Simulation summary

DFT-r2SCAN predicts that phosphorus replacing tellurium (P_Te) in trigonal Bi3Pt2Te [#147] (substituted fraction x = 1/6) (remark: doubtful) has a density of states within about 0.4 eV of the Fermi energy of 0.471 states/eV per atom.

DFT-HSE06 predicts that arsenic replacing polonium (As_Po) (6-fold site) in tetragonal RaPo3 [#127] (substituted fraction x = 1/24) has a computed largest spacing between adjacent energy levels near the Fermi level of 0.621 eV and a largest on-site spin moment of 0.358 μ_B.

DFT-r2SCAN gives a neutral manganese-on-aluminum antisite defect (Mn_Al) in rhombohedral AlFeRuMn [#160] (32-site supercell, all Δμ = 0 relative to the elemental phases) (remark: doubtful) a defect formation enthalpy ΔHf of 1.31 eV.

r2SCAN+rVV10 gives tetragonal ZnTi [#123] a V/N of 15.0 Å³/atom.

PET-MAD-S 1.6 (machine-learned potential) gives a neutral Te vacancy (site 3 of 3) in Hf2Zr2S5Te3 [P1] (24-atom cell, from the pure elements) (remark: doubtful: it includes the strain energy of another functional's geometry) a defect formation enthalpy ΔHf of 3.08 eV.

DFT-HSE06 predicts that a (010) film of Al2Cu (about 8 Å thick ({110} on the underlying cubic axes)) (remark: doubtful) has a density of states within about 0.2 eV of the Fermi energy of 0.223 states/eV per atom.

DFT-r2SCAN predicts that a (100) film of PdCu3 (about 7 Å thick, with Cd for the outermost Cu) has an electron work function of 3.91 eV.

DFT-HSE06 gives a neutral Sn interstitial in CsKZnSn [P21/m] (32-atom cell) a computed largest spacing between adjacent energy levels near the Fermi level of 0.484 eV and a computed HOMO-LUMO gap of 0.484 eV.

DFT-r2SCAN gives zinc replacing niobium (Zn_Nb) in monoclinic NbLaBa2O6 [#12] (substituted fraction x = 1/4) (remark: doubtful) a total spin magnetic moment of the cell of 0.331 μ_B and a largest on-site spin moment of 0.052 μ_B.

DFT-r2SCAN gives the (10-11) facet of rhombohedral NiIr4 [#166] (9.3 Å thick) an average nearest-neighbor distance of 2.560 Å, a slab thickness between the outermost nuclei of 8.407 Å and a minimum interatomic distance of 2.513 Å.

SOGGA predicts that the (100) facet of tetragonal Pb2Pt [#140] (13.9 Å thick) has a density of states within about 0.2 eV of the Fermi energy of 0.497 states/eV per atom.

LAK gives orthorhombic AlZr3Hf2 [#38] a density of states within about 0.4 eV of the Fermi energy of 0.751 states/eV per atom.

DFT-r2SCAN gives a neutral vacant chlorine site (Va_Cl) (site 2 of 3) in a sheet of Nb3TeCl7 (cell size N_atoms = 33) a total spin magnetic moment of the cell of 1 μ_B and a largest on-site spin moment of 0.157 μ_B.

PET-MAD-S 1.6 (machine-learned potential) predicts that a neutral La vacancy (site 1 of 3) in La5Y3S8 [R-3m] (32-atom cell, from the pure elements) has a defect formation enthalpy ΔHf of 2.27 eV.

DFT-r2SCAN gives Cl substituting for O in Sr2MnGe2OS6 [P-421m] (1 in 4) (remark: not the ground state) a cell parameter a of 9.662 Å, a c-axis length of 6.221 Å, an average nearest-neighbor distance at the 2-coordinate dopant site of 2.396 Å and a change in average atomic volume of 2.526 %.

r2SCAN+rVV10 gives orthorhombic Li2SO4 [#63] a computed largest spacing between adjacent energy levels near the Fermi level of 7.027 eV and a computed HOMO-LUMO gap of 7.027 eV.